| compound | system | theory | remark | result |
|---|---|---|---|---|
| a-In–Ga–Zn–O with cation ratio In:Ga:Zn = 3:2:1 | O atom (bonded to 2 In, 1 Ga and 1 Zn at 1.99 to 2.30 Å), quenched structure 3, no defects | r2SCAN with semicore states | such values missed their lab check; a learned potential made the glass | C_Q(¹⁷O) 2.55 MHz |
| a-In–Ga–Zn–O with cation ratio In:Ga:Zn = 1:3:2 | O atom (bonded to 2 Ga and 1 Zn; 2.55 Å from the defect) (the higher in coupling of 2 such) at interstitial H (charge -1; as H on metal; nearest metals Ga at 1.8 Å, In at 2.1 Å, Ga at 2.5 Å, Zn at 2.6 Å and Ga at 2.6 Å) | HSE06 on r2SCAN geometries | such values missed their lab check; a learned potential made the glass; usually not the lowest form at this charge | C_Q(¹⁷O) 6.00 MHz |
| a-In–Ga–Zn–O with cation ratio In:Ga:Zn = 1:4:1 | O atom (bonded to 1 In, 1 Ga and 2 Zn; 3.92 Å from the defect) at interstitial H (charge +1; as a hydroxyl; nearest metals Ga at 2.3 Å, In at 2.5 Å, In at 2.5 Å, Ga at 2.6 Å and Ga at 2.8 Å) | r2SCAN | such values missed their lab check; a learned potential made the glass | C_Q(¹⁷O) 4.26 MHz; quadrupole asymmetry parameter η 0.29 |
| a-InGaO (In:Ga = 2:1) | O atom (of a hydroxyl; neighbours In at 2.22 Å (which has 5 O), Ga at 2.22 Å (6 O), In at 2.43 Å (6 O); H at 0.971 Å; 0.97 Å from the defect) at interstitial H (charge +1; as a hydroxyl; nearest metals In at 2.6 Å, Ga at 2.6 Å, In at 2.7 Å, In at 2.8 Å and In at 3.5 Å) | r2SCAN | such values missed their lab check; a learned potential made the glass | C_Q(¹⁷O) -6.28 MHz; quadrupole asymmetry parameter η 0.51 |
| a-In–Ga–Zn–O with cation ratio In:Ga:Zn = 2:1:2 | O atom (bonded to 1 Ga and 3 Zn; 3.07 Å from the defect) at an O vacancy (charge +2; the missing O was bonded to 1 In and 3 Zn; nearest metals Zn at 1.9 Å, Zn at 2.4 Å, Zn at 2.4 Å, In at 2.6 Å and Zn at 3.1 Å) | r2SCAN | such values missed their lab check; a learned potential made the glass; the sign means little, as η is near 1 | C_Q(¹⁷O) 2.77 MHz; quadrupole asymmetry parameter η 0.93 |
| a-InZnO (In:Zn = 1:5) | O atom (bonded to 4 Zn; 3.35 Å from the defect) at an O vacancy with one H 2.3 Å away (charge -1; as H on metal; the missing O was bonded to 1 In and 4 Zn; the metals nearest to the vacant site are Zn at 1.5 Å, Zn at 1.7 Å, Zn at 2.0 Å, Zn at 2.4 Å and In at 2.4 Å) | HSE06 on r2SCAN geometries | such values missed their lab check; a learned potential made the glass; it may ionize in a larger cell; metals trap two of the electrons, and in HSE06 such forms are almost never as stable as charge +1 | C_Q(¹⁷O) -3.13 MHz |
| a-InZnO (In:Zn = 2:1) | O atom (neighbours In at 2.11 Å (which has 5 O), In at 2.13 Å (5 O), In at 2.14 Å (5 O), Zn at 2.29 Å (3 O); 3.41 Å from the defect) at an O vacancy holding one H (charge -1; as H on metal; the missing O was bonded to 4 In; nearest metals In at 1.7 Å, In at 2.4 Å, In at 2.5 Å, In at 2.5 Å and Zn at 2.8 Å) | r2SCAN | such values missed their lab check; a learned potential made the glass; it may ionize in a larger cell; metals trap two of the electrons, and in HSE06 such forms are almost never as stable as charge +1; includes a lasting rearrangement of the glass | C_Q(¹⁷O) 3.42 MHz; quadrupole asymmetry parameter η 0.67 |
| a-InZnO (In:Zn = 1:2) | O atom (bonded to 3 In and 1 Zn; 2.94 Å from the defect) at an O vacancy (charge 0; the missing O was bonded to 5 Zn; nearest metals Zn at 1.7 Å, Zn at 1.8 Å, Zn at 2.0 Å, Zn at 2.1 Å and Zn at 2.5 Å) | r2SCAN | such values missed their lab check; a learned potential made the glass; it may ionize in a larger cell | C_Q(¹⁷O) 2.53 MHz; quadrupole asymmetry parameter η 0.29 |
| amorphous In-Ga-Zn oxide (In:Ga:Zn = 1:2:1) | O atom (bonded to 1 In and 2 Ga at 1.85 to 2.18 Å), defect-free, quenched sample 6 | LAK on r2SCAN geometries | such values missed their lab check; a learned potential made the glass | C_Q(¹⁷O) 5.12 MHz |
| amorphous InGaZnO4 (cooled at 3 K/ps) | O atom (neighbours Zn at 2.03 Å (which has 3 O), In at 2.15 Å (6 O), In at 2.16 Å (6 O), In at 2.31 Å (6 O); 2.64 Å from the defect) at an O vacancy with one H 2.2 Å away (charge -1; as H on metal; the missing O was bonded to 2 Ga and 1 Zn; the metals nearest to the vacant site are Ga at 1.6 Å, Ga at 1.6 Å, Zn at 2.1 Å, Ga at 3.2 Å and Zn at 3.4 Å) | LAK on r2SCAN geometries | such values missed their lab check; a learned potential made the glass; metals trap two of the electrons, and in HSE06 such forms are almost never as stable as charge +1; the sign means little, as η is near 1 | C_Q(¹⁷O) 1.82 MHz; quadrupole asymmetry parameter η 0.86 |
| a-In–Ga–Zn–O with cation ratio In:Ga:Zn = 1:3:6 | O atom (bonded to 1 Ga and 3 Zn; 3.80 Å from the defect) at an O vacancy (charge +2; the missing O was bonded to 1 Ga and 3 Zn; nearest metals Ga at 2.0 Å, Zn at 2.1 Å, Zn at 2.7 Å, Zn at 2.8 Å and Ga at 3.4 Å) | r2SCAN | such values missed their lab check; a learned potential made the glass; the sign means little, as η is near 1 | C_Q(¹⁷O) 1.29 MHz; quadrupole asymmetry parameter η 0.96 |
| a-InZnO (In:Zn = 1:3) | O atom (neighbours Zn at 2.06 Å (which has 4 O), Zn at 2.08 Å (4 O), In at 2.13 Å (4 O), In at 2.17 Å (5 O); 2.64 Å from the defect) at an O vacancy holding one H (charge +1; as H on metal; the missing O was bonded to 1 In and 3 Zn; nearest metals Zn at 1.7 Å, Zn at 2.2 Å, In at 2.2 Å, Zn at 2.5 Å and Zn at 3.2 Å) | r2SCAN | such values missed their lab check; a learned potential made the glass | C_Q(¹⁷O) 2.33 MHz; quadrupole asymmetry parameter η 0.46 |
| a-InGaO (In:Ga = 1:1) | O atom (bonded to 2 In and 1 Ga; 3.28 Å from the defect) at an O vacancy holding one H (charge +1; as H on metal; the missing O was bonded to 1 In and 2 Ga; nearest metals Ga at 1.9 Å, In at 2.2 Å, Ga at 2.4 Å, Ga at 2.9 Å and Ga at 3.5 Å) | r2SCAN | such values missed their lab check; a learned potential made the glass | C_Q(¹⁷O) 4.33 MHz; quadrupole asymmetry parameter η 0.61 |
| amorphous Ga-Zn oxide (Ga:Zn = 2:1) | O atom (bonded to 2 Ga and 1 Zn at 1.81 to 1.92 Å), defect-free, quenched sample 5 | LAK on r2SCAN geometries | such values missed their lab check; a learned potential made the glass | C_Q(¹⁷O) 4.92 MHz |
| a-GaZnO (Ga:Zn = 1:1) | O atom (bonded to 2 Ga and 1 Zn at 1.81 to 1.92 Å), quenched structure 8, no defects | LAK on r2SCAN geometries | such values missed their lab check; a learned potential made the glass | C_Q(¹⁷O) 4.88 MHz |
| amorphous In-Ga-Zn oxide (In:Ga:Zn = 3:1:2) | O atom (bonded to 1 In and 2 Ga; 2.56 Å from the defect) at an O vacancy (charge +2; the missing O was bonded to 4 In; nearest metals In at 2.3 Å, In at 2.4 Å, In at 2.5 Å, In at 2.6 Å and Ga at 3.5 Å) | HSE06 on r2SCAN geometries | such values missed their lab check; a learned potential made the glass | C_Q(¹⁷O) 6.16 MHz |
| amorphous In2O3 | O atom (bonded to 4 In; 3.68 Å from the defect) at interstitial H (charge -1; as a hydroxyl; nearest metals In at 2.6 Å, In at 2.7 Å, In at 2.7 Å, In at 2.7 Å and In at 2.9 Å) | r2SCAN | such values missed their lab check; a learned potential made the glass; it may ionize in a larger cell; metals trap two of the electrons, and in HSE06 such forms are almost never as stable as charge +1; the sign means little, as η is near 1 | C_Q(¹⁷O) -2.44 MHz; quadrupole asymmetry parameter η 0.97 |
| a-Ga2O3 | O atom (bonded to 3 Ga; to 2 Ga without the defect; 2.72 Å from the defect) at an O vacancy with one H 3.0 Å away (charge -1; as H on metal; the missing O was bonded to 3 Ga; the metals nearest to the vacant site are Ga at 1.5 Å, Ga at 1.8 Å, Ga at 2.3 Å, Ga at 3.2 Å and Ga at 3.5 Å) | HSE06 on r2SCAN geometries | such values missed their lab check; a learned potential made the glass; metals trap two of the electrons | C_Q(¹⁷O) 4.74 MHz |
| a-In–Ga–Zn–O with cation ratio In:Ga:Zn = 2:1:1 | O atom (bonded to 4 In; 3.39 Å from the defect) at interstitial H (charge -1; as H on metal; nearest metals In at 1.8 Å, In at 2.1 Å, In at 2.8 Å, Ga at 3.1 Å and In at 3.2 Å) | HSE06 on r2SCAN geometries | such values missed their lab check; a learned potential made the glass; usually not the lowest form at this charge | C_Q(¹⁷O) -2.67 MHz |
| a-In–Ga–Zn–O with cation ratio In:Ga:Zn = 1:1:2 | O atom (bonded to 2 In and 1 Zn; to 2 In and 2 Zn without the defect; 3.76 Å from the defect) at interstitial H (charge +1; as a hydroxyl; nearest metals Zn at 2.3 Å, Zn at 2.4 Å, Ga at 2.8 Å, Zn at 3.1 Å and Ga at 3.2 Å) | r2SCAN | such values missed their lab check; a learned potential made the glass | C_Q(¹⁷O) -2.50 MHz; quadrupole asymmetry parameter η 0.78 |
| a-InZnO (In:Zn = 5:1) | O atom (bonded to 3 In; 3.28 Å from the defect) at interstitial H (charge -1; as H on metal; nearest metals In at 1.9 Å, In at 2.0 Å, Zn at 2.7 Å, In at 3.2 Å and In at 3.4 Å) | HSE06 on r2SCAN geometries | such values missed their lab check; a learned potential made the glass; usually not the lowest form at this charge | C_Q(¹⁷O) 5.80 MHz |
| a-In–Ga–Zn–O with cation ratio In:Ga:Zn = 1:1:4 | O atom (bonded to 1 Ga and 3 Zn; 2.83 Å from the defect) at an O vacancy holding one H (charge -1; as H on metal; the missing O was bonded to 1 Ga and 2 Zn; nearest metals Ga at 1.6 Å, Zn at 1.7 Å, Zn at 2.3 Å, Zn at 3.1 Å and Zn at 3.2 Å) | LAK on r2SCAN geometries | such values missed their lab check; a learned potential made the glass; metals trap two of the electrons, and in HSE06 such forms are almost never as stable as charge +1 | C_Q(¹⁷O) 2.47 MHz |
| a-InGaO (In:Ga = 1:2) | O atom (bonded to 1 In and 3 Ga; 3.86 Å from the defect) at interstitial H (charge +1; as a hydroxyl; nearest metals Ga at 2.2 Å, Ga at 2.4 Å, Ga at 2.7 Å, Ga at 2.7 Å and Ga at 2.8 Å) | LAK on r2SCAN geometries | such values missed their lab check; a learned potential made the glass; includes a lasting rearrangement of the glass | C_Q(¹⁷O) -2.27 MHz |
| a-GaZnO (Ga:Zn = 1:2) | O atom (bonded to 3 Ga; 2.68 Å from the defect) at an O vacancy holding one H (charge -1; as H on metal; the missing O was bonded to 1 Ga and 3 Zn; nearest metals Zn at 1.8 Å, Zn at 1.9 Å, Zn at 1.9 Å, Ga at 2.3 Å and Zn at 3.2 Å) | HSE06 on r2SCAN geometries | such values missed their lab check; a learned potential made the glass; metals trap two of the electrons, and in HSE06 such forms are almost never as stable as charge +1 | C_Q(¹⁷O) 5.88 MHz |